Computed values

We ran DFT-HSE06 on Hf on Zn's site in MgZn7Se8 in F-43m (an ordered alloy, on the 4b site with 4 Se neighbours at a mean 2.47 Å) and found that its distance between Hf and its nearest neighbor Se in the +2 charge state is 2.52 Å, its Δr(Hf) from the lattice site, q = +2 is 0.03 Å, its distance between Hf and its nearest neighbor Se in the +1 charge state is 2.58 Å and its Δr(Hf) from the lattice site, q = +1 is 0.01 Å.